Within ωB97M-V//r2SCAN+rVV10, EtSH adsorbed on GaN(0001), with H on three in four of the top Ga atoms (coverage 0.95 per nm², intact) (remark: not checked against measurements; the slab has an unscreened polarization field) is found to have an adsorption energy (negative if bound) of -1.42 eV.

Within r2SCAN+rVV10, CH3F adsorbed on bare monoclinic HfO2(-111) (coverage 0.76 per nm², intact) (remark: not checked against measurements) is found to have an adsorption energy (negative if bound) of -0.80 eV.

adsorbed N2O on rutile TiO2(110) after chlorination to 2.6 terminal plus 2.6 bridging Cl per nm² (molecular adsorption, coverage 0.87 nm⁻²) was studied in r2SCAN+rVV10 (remark: not checked against measurements; depends on the slab's thickness), where its adsorption energy (negative if bound) equals -0.61 eV.

Within optB88-vdW//rev-vdW-DF2, H2O2(ads) on CO-precovered Ir(111) with a CO areal density of 7.8 × 10^14 cm⁻² (slab cell with a surface area of 1.03 nm²) (remark: the same calculation in rev-vdW-DF2 missed its lab check on clean surfaces) is found to have an adsorption energy (negative if bound) of -0.44 eV.

AlH3(N(CH3)3) adsorbed on Ru(0001) precovered with 2.5 acac per nm² (1.59 nm² cell, acac: acetylacetonate) was studied in RPBE//rev-vdW-DF2 (remark: the same calculation in rev-vdW-DF2 missed its lab check on clean surfaces), where its adsorption energy (negative if bound) equals -1.60 eV.

Within ωB97M-V//r2SCAN+rVV10, hexafluoroacetylacetone (enol) adsorbed on Si(100)-(2×1), with one NH2 and one H on each dimer, and every NH2 on the same side of the row (molecular adsorption, coverage 0.85 nm⁻²) (remark: not checked against measurements; at best metastable, as a reacted form is lower in r2SCAN+rVV10) is found to have an adsorption energy (negative if bound) of -0.63 eV.

adsorbed SiCl4 on a CoSi(100) surface terminated by cobalt and silicon and already carrying 2.6 acetylacetonate ligands per square nanometer (1.56 nm² cell, acac: acetylacetonate) was studied in r2SCAN+rVV10//rev-vdW-DF2 (remark: the same calculation in rev-vdW-DF2 missed its lab check on clean surfaces; the slab's lower magnetic state isn't used), where its adsorption energy (negative if bound) equals -0.45 eV.

HCHO(ads) on CO-precovered Mo(110) with a CO areal density of 12.5 × 10^14 cm⁻² (slab cell with a surface area of 1.12 nm²) was studied in RPBE//rev-vdW-DF2 (remark: the same calculation in rev-vdW-DF2 missed its lab check on clean surfaces), where its adsorption energy (negative if bound) equals 0.71 eV and its change in adsorption energy from the clean surface (positive if weaker) equals 2.27 eV.